First-principles data

formula	symmetry	system	functional	remark	result
La2SnGe2	P4/mbm	-	PBEsol	-	enthalpy of formation -0.8 eV atom⁻¹
In2TiO5	Cmcm	neutral O interstitial, 48-atom cell, from the pure elements	HSE06	-	E_form 1.2 eV
Ca5Ir3O12	P-62m	substitutional Hf impurity at the Ca site (Hf_Ca) (7-fold site), sublattice concentration 1/10	r2SCAN+rVV10	doubtful: the average over energy may be far from the value at the Fermi level itself, and can even change the other way	average DOS within approximately ±0.4 eV of the Fermi level 0.455 states/eV per atom
(001)-oriented Sc8Ta surface	I4/mmm	6.7 Å thin film	PBEsol	-	surface formation energy 1.3 J m⁻²
(001)-oriented Ta5Ru6Ni surface	Immm	6.4 Å thin film	r2SCAN	doubtful	average DOS within approximately ±0.2 eV of the Fermi level 0.873 states/eV per atom
Zr2TiC2	C2/m	neutral Zr monovacancy (V_Zr) (5-fold site), 30-atom supercell	PBEsol	-	average DOS within approximately ±0.4 eV of the Fermi level 0.586 states/eV per atom
(10-11)-oriented HfCo2P2 surface	P-3m1	13.9 Å thin film	HISS	doubtful: it includes the strain energy of another functional's geometry	surface formation energy 1.5 J m⁻²
La2AgSi	P21/m	neutral La-on-Ag antisite (La_Ag), 32-atom supercell	PBEsol	-	average DOS within approximately ±0.4 eV of the Fermi level 0.993 states/eV per atom
(100)-oriented CuClI surface	P-1	8.1 Å thin film	HSE06	-	E_vac − E_F 6.7 eV
Mg5Zr4	I4/mmm	-	EAM (force field)	-	atomic volume 22 Å³ per atom
Fe3Co4Pd3	P3m1	-	LDA	-	average DOS within approximately ±0.4 eV of the Fermi level 1.296 states/eV per atom; spin polarization around the Fermi energy -43.74 %; largest single-site spin moment (m_max) 2.629 μ_B
Pb2SnS2Se	P-3m1	substitutional As impurity at the Se site (As_Se), sublattice concentration 1/4	HSE06	-	calculated gap between the highest occupied and lowest unoccupied levels 0.000 eV
Ta2Co	I4/mcm	substitutional In impurity at the Ta site (In_Ta), sublattice concentration 1/16	PET-MAD-S 1.6 (machine-learned potential)	-	substitution energy 0.9 eV
Hf3P	I-4	-	MACE-MPA-0 (machine-learned potential)	-	atomic volume 19 Å³ per atom
(11-20)-oriented RuCo3 surface	P-6m2	7.7 Å thin film	HSE06	-	average DOS within approximately ±0.2 eV of the Fermi level 0.338 states/eV per atom; spin polarization around the Fermi energy -25.91 %; largest single-site spin moment (m_max) 2.143 μ_B
Cd3ZnSSe3	Amm2	substitutional Cu impurity at the Zn site (Cu_Zn), sublattice concentration 1/4	HSE06	-	calculated largest energy gap near the Fermi level 1.419 eV; calculated gap between the highest occupied and lowest unoccupied levels 0.000 eV
(11-20)-oriented PbS surface	P63/mmc	6.1 Å thin film	r2SCAN	-	surface formation energy 0.6 J m⁻²
Bi2Se3O10	C2/c	substitutional As impurity at the Se site (As_Se) (3-fold site), sublattice concentration 1/6	r2SCAN	-	net μ_spin per cell 1 μ_B; largest single-site spin moment (m_max) 0.169 μ_B
(010)-oriented HfCoSi surface	Pnma	5.7 Å thin film	r2SCAN	-	surface formation energy 2.6 J m⁻²
(010)-oriented YCuO3 surface	Pbcm	18.2 Å thin film	r2SCAN	-	surface formation energy 1.2 J m⁻²
CaCu6O8	Fm-3m	Cl substituting for O, 1 in 32	WC	doubtful: it includes the strain energy of another functional's geometry	substitution energy 1.5 eV
Li2MnTeO6	C2	(100) surface, 9.5 Å film	SevenNet-0+D3(BJ) (machine-learned potential)	-	surface formation energy 1.3 J m⁻²
(11-20)-oriented TaNb2C2 surface	R-3m	7.8 Å thin film	r2SCAN	-	surface formation energy 3.3 J m⁻²
HfAu4Ga	-	(100) film, about 7 Å thick ({110} on the underlying tetragonal axes), with Ag for the outermost Au	LDA	-	average DOS within approximately ±0.2 eV of the Fermi level 0.526 states/eV per atom
Hf2Ge	I4/mcm	substitutional Re impurity at the Hf site (Re_Hf), sublattice concentration 1/16	PBEsol	-	substitution energy 1.4 eV
Al6Ge5	R-3c	Bi substituting for Al, 1 in 24	r2SCANh	doubtful	calculated largest energy gap near the Fermi level 0.415 eV; calculated gap between the highest occupied and lowest unoccupied levels 0.415 eV
(11-20)-oriented La3Pd2Ag surface	R-3c	7.7 Å thin film	vdW-DF2	doubtful: the cells may differ in a second way, such as a distortion that only some of them made, so their differences needn't come from the stated change	E_vac − E_F 3.3 eV
CsK3Sc2In2O8	C2/m	-	SevenNet-l3i5 (machine-learned potential)	-	K_0 84 GPa
TaCo2B4	Immm	(001) surface, 18.5 Å film	HISS	-	calculated energy gap 0.0 eV
HfZrN2O	I4mm	-	PBEsol	doubtful: it relaxed to a cell whose proportions differ from the given one's by over 8%	excess enthalpy over a mechanical mixture of I4/mmm Hf2N2O and I4/mmm Zr2N2O 0.614 meV per atom
YHfGe	P4/nmm	Sc substituting for Hf, 1 in 8	r2SCAN+SOC	-	average DOS within approximately ±0.4 eV of the Fermi level 0.702 states/eV per atom
(100)-oriented Nb2Co2In surface	P4/mbm	3.5 Å thin film	PET-OMat-S (machine-learned potential)	-	surface formation energy 2.0 J m⁻²